DFT results

We ran LDA+SOC on In1 Mg1 Ru1 [Amm2] (-3.6% biaxial strain parallel to (001)) (remark: doubtful: the average over energy may be far from the value at the Fermi level itself, and can even change the other way) and found that its density of states within about 0.2 eV of the Fermi level is 0.485 states/eV per atom.
We ran mBEEF on Co1 Fe1 La6 Sn2 [I4mm] and found that its density of states within about 0.2 eV of the Fermi level is 0.590 states/eV per atom.